Calculated properties

Within LAK on r2SCAN geometries, an O atom (bonded to 2 In and 1 Ga at 1.94 to 2.09 Å) in non-crystalline In–Ga–Zn oxide with [In]:[Ga]:[Zn] = 1:2:1 (defect-free, quenched sample 5) (remark: such values missed their lab check; a learned potential made the glass) is found to have an electric quadrupole coupling constant C_Q of the O-17 nucleus of 5.24 MHz.

A recoiling O atom in SiO2 (α-quartz structure, bonded to 2 Si, 180-atom cell at 0 K, kicked about 3° off the line of one of its bonds, towards that neighbour, 3° from pointing at a bonded neighbour, 71° from the c axis, on a line that passes 0.1 Å from the Si atom 1.6 Å ahead) was studied in r2SCAN molecular dynamics (remark: not checked against measurements), where its stored defect energy after relaxation (51.4 eV PKA) equals 18.82 eV.

Cu/ML-WSe2 (single adatom) at 3% biaxial tension was studied in r2SCAN+rVV10 (remark: this method missed its lab check on barriers), where its activation energy for adatom hopping along the easiest direction equals 0.298 eV.

Within rev-vdW-DF2, an ordered monolayer of the alkyne C20H38 (R-C≡CH → RCC* + ½ H2, R = octadecyl) on pristine Ir(111) (3.93 molecules per nm², 1 per cell) (remark: this kind of calculation missed its lab check; such tilts were far too large) is found to have an angle between the chain axis and the surface normal of 47 degrees.

the reaction Si2H6* → SiH3SiH2* + H* on Mo(110) precovered with 7.1 F per nm² (1.12 nm² cell) was studied in harmonic transition-state theory on optB88-vdW//rev-vdW-DF2 (remark: the same calculation in rev-vdW-DF2 missed its lab check on clean surfaces' barriers; the layer rearranges into a higher form than its reference, and a lower one may exist; an adsorbate has partly split), where its lg(k_rev/s⁻¹) at 300 °C, site-normalised, unit coverages equals 11.2.

gaseous GeH(OMe) (name: hydrido(methoxo)germanium) was studied in G0W0@ωB97X-D3(BJ)//ωB97X-D3(BJ) (remark: not checked against measurements), where its ionisation energy of occupied level 7, counted from the highest, degenerate levels grouped equals 22.4 eV and its ionisation energy of occupied level 8, counted from the highest, degenerate levels grouped equals 30.7 eV.

Within optB88-vdW//rev-vdW-DF2, the decomposition step of surface-bound cyclic C(CH2O)CHCHCHCH to cyclic C(CHO)CHCHCHCH plus adsorbed H on Rh(100) (remark: the same calculation in rev-vdW-DF2 missed its lab check) is found to have a transition-state energy relative to the adsorbed reactant of 0.80 eV.

Within harmonic transition-state theory on optB88-vdW//rev-vdW-DF2, OH* → H* + O*, NiSi(111), Ni/Si-terminated, 13.0 O·nm⁻² pre-adsorbed (1.16 nm² cell) (remark: the same calculation in rev-vdW-DF2 missed its lab check on clean surfaces' barriers; the surface itself rearranges; the layer rearranges into a lower form than its reference; an adsorbed state may be short-lived; the layer has a lower arrangement that the search missed; may include a further rebuilding of the surface; may be too fast, as any rise to the separated fragments isn't counted) is found to have a lg(k_rev/s⁻¹) at 300 °C, site-normalised, unit coverages of 3.1.

Within RPBE, N on S's site next to Re on Mo's site in 2H-MoS2 (space group P63/mmc) (2H polytype, at the measured lattice, charge 0, Cs symmetry) is found to have a N–Re bond length at the defect of 2.022 Å.

Within r2SCAN on r2SCAN+rVV10 geometries, a C atom (bonded to H and 2 C; one of 3 alike) of intact adsorbed pyridine on hydroxylated (0001) slab of hexagonal La2O3 (OH coverage: 10.0 nm⁻²) (coverage 0.83 per nm²) (remark: one of several forms of this termination; the surface is metastable, as it has a lower form; a little less sure, as it converged slowly) is found to have a QTAIM charge of C in the presence of the core hole, including the hole's charge of -1.22 e and a number of electrons gained by the adsorbate on core-hole formation from Bader analysis, which overestimates the charge transfer of 0.13.

One impact of a neutral 50 eV Ar atom on hydroxylated monoclinic HfO2(001), with 7.6 bridging OH per nm², after adding 7.6 HF per nm² (incident along the normal, aimed at a point 0.1 Å from the highest Hf atom, on a line that passes 0.70 Å from F at the top and 1.99 Å from H at the top, slab at 0 K) was studied in r2SCAN molecular dynamics (remark: not checked against measurements; one trajectory, not a mean), where its polar emission angle of reflected argon, measured from the target normal equals 24 degrees, its scattering angle θ of reflected argon (from the direction of incidence) equals 156 degrees, its exit angle of the HF ejected from the front (from the normal) equals 23 degrees and its exit angle of the H2O ejected from the front (from the normal) equals 43 degrees.

Within PBEsol on HSE06 geometries, a defect pair of substitutional In on the Ga site and substitutional B on the Ga site (InGa–BGa) in GaN (gallium nitride) (charge +1, spin 1/2, about C1 symmetry, nucleus: Ga with 4 N at 1.91 to 1.93 Å, 1.93 Å from the atom with the most spin) (remark: the isotropic part lacks core polarization) is found to have an isotropic hyperfine parameter a(⁶⁹Ga) of -76.8 MHz and an anisotropic part (A∥ − a_iso)/2 of the ⁶⁹Ga hyperfine interaction of -1.59 MHz.

A Ga atom (with a share of the trapped electrons; neighbours O at 1.95, 1.95 and 1.98 Å; nearest metal Zn at 2.56 Å; 1.46 Å from the defect) at an O vacancy with one H 2.6 Å away (charge -1; as H on metal; the missing O was bonded to 1 Ga and 3 Zn; the metals nearest to the vacant site are Ga at 1.5 Å, Zn at 1.7 Å, Zn at 1.8 Å, Zn at 3.0 Å and Ga at 3.3 Å) in amorphous In-Ga-Zn oxide (In:Ga:Zn = 1:3:2) was studied in r2SCAN (remark: not checked against measurements; a learned potential made the glass; metals trap two of the electrons, and in HSE06 such forms are almost never as stable as charge +1; without the cell's charged background, about 0.2 eV higher per unit of positive charge; with the core hole its sign may differ), where its initial-state Ga 1s core-level binding energy shift relative to the Ga average in the defect-free film equals 0.17 eV and its Ga 1s binding energy shift in the initial-state approximation, relative to the same atom without the defect equals 0.39 eV.

The etch step (*Si)Ge(OH)3 + H2O(g) + H2O(g) → *SiH + Ge(OH)4(g) + H2O(g) (H2O breaking the last Ge-Si back bond, with a second H2O as the proton's relay; once the site has reacted with 2 H2O) on hydrogen-passivated Si0.5Ge0.5(100)-2×1 surface with a single H bonded to every dimer atom (at the Ge that starts bonded to O at 1.78, O at 1.79, O at 1.80 and Si at 2.40 Å, whose 2.40 Å bond breaks, 1.22 nm² cell) was studied in HSE06-D3(BJ)//r2SCAN+rVV10 with a CCSD(T) cluster correction (remark: r2SCAN+rVV10 missed its lab check on barriers; may include the relief of strain in an etched pit; one random arrangement of the alloy; the relay never takes the proton), where its reverse barrier from the adsorbed products equals 2.23 eV.

WC (tungsten carbide) (space group P-6m2) (WC-type structure, in tension along [0001], other stresses relaxed) was studied in r2SCAN, where its minimum phonon frequency over q-points commensurate with a small supercell at a tensile strain of 10% (excluding acoustic modes at Γ, imaginary given as negative) equals 3.14 THz and its minimum phonon frequency over q-points commensurate with a small supercell at a tensile strain of 12.5% (excluding acoustic modes at Γ, imaginary given as negative) equals 0.98 THz.

AlH(CH3)2* → AlH(CH3)* + CH3* on RuAl(100) with Al termination and a PF3 precoverage of 1.9 per nm² (1.07 nm² cell) was studied in rev-vdW-DF2, where its r(Al···C) of the scissile bond in the transition structure equals 3.73 Å, its ν‡ (magnitude of the imaginary frequency, fixed slab) equals 147 cm^-1, its net Bader charge of the adsorbate at the transition state equals -0.37 e and its ZPE correction to the forward barrier equals -0.05 eV.